DFT results

r2SCAN run on Al1 La2 Ni4 Si3 (space group P-4m2, No. 115) finished: Al quadrupolar coupling constant C_Q (absolute value) = 5.84 MHz, highest ν_NQR(Al) = 1.75 MHz
r2SCAN run on Au8 Ga1 Mg2 (space group Immm, No. 71) finished: Ga quadrupolar coupling constant C_Q (absolute value) = 39.6 MHz, highest ν_NQR(Ga) = 19.8 MHz
r2SCAN run on Ag10 Al2 Ca1 (space group Fmmm, No. 69) finished: Al quadrupolar coupling constant C_Q (absolute value) = 3.03 MHz, highest ν_NQR(Al) = 0.898 MHz
r2SCAN run on Au4 Ba1 Zn2 (space group I4/mmm, No. 139) finished: Zn quadrupolar coupling constant C_Q (absolute value) = 1.07 MHz, highest ν_NQR(Zn) = 0.320 MHz
r2SCAN run on Zr2CuAl (space group Amm2) finished: Al quadrupolar coupling constant C_Q (absolute value) = 10.0 MHz, highest ν_NQR(Al) = 3.00 MHz
r2SCAN run on Nb1 O4 Sb1 (space group Pnna, No. 52) finished: Sb quadrupolar coupling constant C_Q (absolute value) = 444 MHz, highest ν_NQR(Sb) = 129 MHz
r²SCAN+U run on CoV2O6·2H2O (space group Pnma, No. 62) finished: V quadrupolar coupling constant C_Q (absolute value) = 5.04 MHz, highest ν_NQR(V) = 1.07 MHz
r2SCAN run on Al6 Ti1 V1 (space group P4/mmm, No. 123) finished: V quadrupolar coupling constant C_Q (absolute value) = 3.10 MHz, highest ν_NQR(V) = 0.665 MHz
r²SCAN+rVV10 run on Cs2 Se3 Ti1 (space group Cmcm, No. 63) finished: Ti quadrupolar coupling constant C_Q (absolute value) = 7.64 MHz, highest ν_NQR(Ti) = 1.55 MHz
r2SCAN run on Sc1 Sn1 Zr1 (space group P4/nmm, No. 129) finished: Zr quadrupolar coupling constant C_Q (absolute value) = 3.47 MHz, highest ν_NQR(Zr) = 1.04 MHz, electric field gradient V_zz at Sn = -3.72 ×10²¹ V/m², EFG asymmetry parameter η at the Sn site = 0.00
r2SCAN run on ErCo4B4 (space group P42/nmc) finished: B quadrupolar coupling constant C_Q (absolute value) = 0.544 MHz, highest ν_NQR(B) = 0.281 MHz
r2SCAN run on Fe3 Mn1 Mo2 (space group P63/mmc, No. 194) finished: Mn quadrupolar coupling constant C_Q (absolute value) = 5.79 MHz, highest ν_NQR(Mn) = 1.74 MHz, electric field gradient V_zz at Fe = -4.19 ×10²¹ V/m², EFG asymmetry parameter η at the Fe site = 0.17
r2SCAN run on Ca2 Pd2 Zn3 (space group C2/m, No. 12) finished: Pd quadrupolar coupling constant C_Q (absolute value) = 169 MHz, highest ν_NQR(Pd) = 48.0 MHz
r2SCAN run on Ir3 Ru1 Si4 Zr2 (space group P-4m2, No. 115) finished: Ru quadrupolar coupling constant C_Q (absolute value) = 81.4 MHz, highest ν_NQR(Ru) = 24.4 MHz
r2SCAN run on Au2 Cs1 Na1 (space group Pnma, No. 62) finished: Na quadrupolar coupling constant C_Q (absolute value) = 1.21 MHz, highest ν_NQR(Na) = 0.631 MHz
r2SCAN run on ZrNiRhPd (space group Pmmm) finished: Pd quadrupolar coupling constant C_Q (absolute value) = 108 MHz, highest ν_NQR(Pd) = 29.9 MHz